We ran r2SCAN+D3(BJ) on a sheet of 2H-WS2 in P63/mmc (3 layers) and found that its energy of cleavage is 0.49 J m-2.